Computed values

We ran r2SCAN on neutral V_Ca in CaHfNi2C2 [P-4m2, no. 115] (24-atom supercell) and found that its density of electronic states g(E) within roughly 0.4 eV on either side of the Fermi level is 0.493 states/eV per atom.
When Mg3ZnHg2O6 [C2, no. 5] is calculated with PBEsol, the average electron effective mass is 0.13 mₑ.
When a (100) film of HfO2 (about 9 Å thick) is calculated with PBEsol, the a-axis lattice constant is 3.552 angstrom, the b is 5.131 angstrom, the mean NN distance is 2.042 angstrom and the vertical height h between the lowest and highest atoms is 7.245 angstrom.
We ran PW91 on NaBiSeTe [R3m] and found that its average electron effective mass is 0.15 mₑ.
When LaZnSbO [P4/nmm, no. 129] is calculated with PET-MAD-S 1.6 (machine-learned potential), the cell volume per atom is 21.4 Å³/atom.
We ran PBE on Si_N (site 1 of 2) in YSc2N3 [C2/m, no. 12] (1-in-15 replacement) and found that its calculated largest eigenvalue gap in the neighborhood of the Fermi level is 0.202 eV and its calculated occupied-unoccupied gap is 0.000 eV.
We ran PBE+D3(BJ) on P_S (site 3 of 3) in ordered MoS0.75Se1.25 [P3m1, no. 156] (1-in-9 replacement) and found that its a-axis lattice constant is 3.234 angstrom, its unit-cell edge length c is 24.65 angstrom, its mean dopant–neighbour distance over the 3 closest atoms is 2.441 angstrom and its ΔV/V (per-atom volumes) is -0.786 %.
When a 2D slab of AlPN2 [C2/m, no. 12] (1-layer slab) is calculated with rev-vdW-DF2, the electron affinity χ is 4.44 eV.
We ran HSEsol on Sb_Te in ordered Zn0.5Hg0.5S0.5Te0.5 [Pmm2, no. 25] (1-in-8 replacement) (remark: doubtful: a missing or small moment may come from starting with too little spin, or none) and found that its total magnetization of the cell is 0.000 Bohr magnetons and its maximum local spin moment is 0.000 Bohr magnetons.
When neutral Li_i in ordered MoSSe0.25Te0.75 [P3m1, no. 156] (36-atom cell, chemical potentials of the pure elements) is calculated with SevenNet-l3i5 (machine-learned potential) (remark: doubtful: it includes the strain energy of another functional's geometry), the formation energy is -1.29 eV.
We ran HSE06@PBE on In2GaP3(0 1 0) surface [Imm2, no. 44] (18.2 Å slab) and found that its electron affinity χ is 3.69 eV.
When neutral V_Zn in Mg2ZnO3 [P-3m1, no. 164] (24-atom supercell) is calculated with optB86b-vdW+U, the total magnetization of the cell is 2 Bohr magnetons and the maximum local spin moment is 0.228 Bohr magnetons.
When NaTaN2(11-20) surface [R-3m, no. 166] (9.3 Å slab) is calculated with PBEsol, the specific surface energy is 1.56 J/m^2.
When neutral V_Si (site 2 of 2) in ordered Ge0.25Si0.75O2 [C2, no. 5] (24-atom supercell) is calculated with r2SCAN, the total magnetization of the cell is 4 Bohr magnetons.
We ran PBEsol on Ni_Li in LiHg3 [P63/mmc, no. 194] (1-in-6 replacement) and found that its density of electronic states g(E) within roughly 0.4 eV on either side of the Fermi level is 0.304 states/eV per atom.
We ran LDA on the (0001) surface of Li3Ga2 [R-3m] (18.4 Å film) and found that its density of electronic states g(E) within roughly 0.2 eV on either side of the Fermi level is 0.362 states/eV per atom.